Simulation summary

According to r²SCAN, SrMgAgIn2 (No. 44) has a real dielectric function ε1(633 nm) of -2.4 and an Im(ε) at 633 nm of 19.
At the r²SCAN level, Y3Mg3Zn8 (No. 71) shows a real dielectric function ε1(633 nm) of -11 and an Im(ε) at 633 nm of 15.
At the r2SCAN+rVV10 level, ordered Hf0.5Zr0.5Bi2 (No. 97) shows a real dielectric function ε1(633 nm) of 13 and an Im(ε) at 633 nm of 30.
According to r²SCAN, Ni12CuB5 (No. 71) has a real dielectric function ε1(633 nm) of -9.1 and an Im(ε) at 633 nm of 22.
At the r²SCAN level, Zr2NiP (P21/m) shows a real dielectric function ε1(633 nm) of 3.4 and an Im(ε) at 633 nm of 16.
According to r²SCAN, Zr2SnN (No. 166) has a real dielectric function ε1(633 nm) of -2.8 and an Im(ε) at 633 nm of 15.
At the r²SCAN level, Sc5TaRu6 (No. 65) shows a real dielectric function ε1(633 nm) of 9.9 and an Im(ε) at 633 nm of 15.
At the r2SCAN+U level, K2CuCoF6 (No. 123) shows a real dielectric function ε1(633 nm) of 2.1 and an Im(ε) at 633 nm of 0.07.
According to r²SCAN, CaAuIn4 (Pmma) has a real dielectric function ε1(633 nm) of -13 and an Im(ε) at 633 nm of 24.
At the r²SCAN level, Mg3AlSn2 (No. 65) shows a real dielectric function ε1(633 nm) of -13 and an Im(ε) at 633 nm of 25.
According to r²SCAN, Y2In3Sn3 (Pmmm) has a real dielectric function ε1(633 nm) of -17 and an Im(ε) at 633 nm of 24.
At the r²SCAN level, RhCuIn2 (No. 123) shows a real dielectric function ε1(633 nm) of 1.1 and an Im(ε) at 633 nm of 9.5.
According to r²SCAN, CaMg6Zn6 (No. 71) has a real dielectric function ε1(633 nm) of -26 and an Im(ε) at 633 nm of 21.
At the r²SCAN level, Y2Ni2Ge (No. 15) shows a real dielectric function ε1(633 nm) of -1.6 and an Im(ε) at 633 nm of 18.
At the r²SCAN level, Ni4RuAl5 (No. 123) shows a real dielectric function ε1(633 nm) of -0.44 and an Im(ε) at 633 nm of 10.
According to r²SCAN, CoPd2 (No. 139) has a real dielectric function ε1(633 nm) of -13 and an Im(ε) at 633 nm of 22.
According to r²SCAN, La2PdPt3Sn4 (No. 115) has a real dielectric function ε1(633 nm) of -1.9 and an Im(ε) at 633 nm of 15.
At the r2SCAN+rVV10 level, LaYSb (No. 129) shows a real dielectric function ε1(633 nm) of 5.2 and an Im(ε) at 633 nm of 11.
At the r²SCAN level, Rh2PtSn2 (No. 36) shows a real dielectric function ε1(633 nm) of 1.6 and an Im(ε) at 633 nm of 22.
According to r²SCAN, Sr2AgGe2 (No. 12) has a real dielectric function ε1(633 nm) of 7.1 and an Im(ε) at 633 nm of 11.
At the r²SCAN level, LaRhP2 (No. 166) shows a real dielectric function ε1(633 nm) of 6.4 and an Im(ε) at 633 nm of 19.
According to r2SCAN+rVV10, Au2InSnBi (No. 12) has a real dielectric function ε1(633 nm) of -17 and an Im(ε) at 633 nm of 25.
At the r²SCAN level, Sr2MgSn (No. 225) shows a real dielectric function ε1(633 nm) of 0.19 and an Im(ε) at 633 nm of 17.
At the r²SCAN level, CrCoIr6 (No. 123) shows a real dielectric function ε1(633 nm) of -10 and an Im(ε) at 633 nm of 39.
According to r2SCAN+rVV10, LaYSe2 (No. 166) has a real dielectric function ε1(633 nm) of -2.8 and an Im(ε) at 633 nm of 3.2.
At the r²SCAN level, Ni12SiSb3 (No. 123) shows a real dielectric function ε1(633 nm) of -11 and an Im(ε) at 633 nm of 22.
According to r²SCAN, La2Pd4In3 (No. 64) has a real dielectric function ε1(633 nm) of -4.7 and an Im(ε) at 633 nm of 16.
According to r²SCAN, YScCTe (P63mc) has a real dielectric function ε1(633 nm) of 11 and an Im(ε) at 633 nm of 10.
According to r2SCAN+rVV10, Ta2NbSe6 (No. 12) has a real dielectric function ε1(633 nm) of 0.46 and an Im(ε) at 633 nm of 12.
According to r²SCAN, Ti4C3N (Pm-3m) has a real dielectric function ε1(633 nm) of 7.4 and an Im(ε) at 633 nm of 12.
According to r²SCAN, La3Au4Zn2 (No. 38) has a real dielectric function ε1(633 nm) of -10 and an Im(ε) at 633 nm of 17.
According to r²SCAN, BaAuIn2 (No. 63) has a real dielectric function ε1(633 nm) of 0.18 and an Im(ε) at 633 nm of 19.